First-principles data

| compound | space group | method | result |
|---|---|---|---|
| monoclinic AgBiAuSe₃ | P2₁/m | r2SCAN+rVV10 | average interband ε₂ between 800 and 2500 nm 10 |
| orthorhombic ZrCuZnSn | Pmmm | r2SCAN meta-GGA | free-carrier plasma frequency 4.76 eV; r.m.s. Fermi speed 6.73 ×10⁵ m/s; ρλ 15.6 ×10⁻¹⁶ Ω m²; minimum plasma frequency 4.55 eV; ωp,max 5.00 eV; electrical resistivity times electron mean free path (ρ·λ) for transport along the best axis 13.8 ×10⁻¹⁶ Ω m² |
| SrIn2Sn2 | I4/mmm | r2SCAN meta-GGA | per-atom electron population of the occupied Sn(5p) states 2.8; mean energy of the filled tin 5p states measured from the Fermi level -2.70 eV |
| rhombohedral Mg₂Pt₃Si | R-3m | r2SCAN meta-GGA | V/N 16.0 Å³/atom |
| monoclinic K₄Ba₂SnP₄ | Cc | r2SCAN+rVV10 shifted to the HSE06 gap | zero-frequency electronic refractive index 2.52; optical dielectric constant 6.36; optical constant n at 589 nm 2.89; long-wavelength Δn 0.077; optical birefringence at 589 nm 0.112; photon energy at which the direct absorption coefficient reaches 1 μm⁻¹ 1.61 eV |
| MnIn2SnI6 | R3 | r2SCAN+U+rVV10 | energy above the ground-state hull 72 meV/atom; mass density 4.85 g/cm^3; E_form (SOC) -0.529 eV per atom |
| orthorhombic Ba₃AlSe₄Cl | Pnma | r2SCAN+rVV10 | E(VB) − E(VB−1) 0.00 eV |
| hexagonal TiNbSnC | P6₃mc | r2SCAN meta-GGA | CIELAB lightness 73; color coordinate a* 1; yellowness (b*) -5; C*ab 5 |
| Fr2HgCl2F2 | I4/mmm | r2SCAN+rVV10 | electron effective mass in the ab plane 0.71 m_0; effective mass of electrons along the crystallographic c axis 0.34 m_0 |
| tetragonal Sn₃PSe₂ | I4/mmm | r2SCAN+rVV10 | interband imaginary permittivity ε″ at 3 eV 19; interband imaginary permittivity ε″ at 5 eV 4.6 |
| monoclinic Mg₆Pt₅Zn | P2/m | r2SCAN meta-GGA | elastic stiffness C46 14.0 GPa |
| tetragonal BaSrNiO₄ | I4mm | r2SCAN+U | minimum nickel–oxygen bond distance d_min 1.91 Å; minimum strontium–oxygen bond distance d_min 2.57 Å; minimum barium–oxygen bond distance d_min 2.60 Å |
| PrCo2In | Pmma | r2SCAN meta-GGA | ΔEf -0.23 eV per atom |
| Sr3Ga9Al2 | Immm | r2SCAN meta-GGA | V/N 21.0 Å³/atom |
| orthorhombic Mg₂Pt₂Sn | Immm | r2SCAN meta-GGA | Pt–Pt nearest-neighbor distance 2.62 Å; minimum platinum–tin bond distance d_min 2.64 Å; minimum magnesium–platinum bond distance d_min 2.79 Å |
| KScGe2Cl8 | P-1 | r2SCAN+rVV10 | energy above the ground-state hull 48 meV/atom; energy of cohesion 3.65 eV per atom; mass density 2.66 g/cm^3 |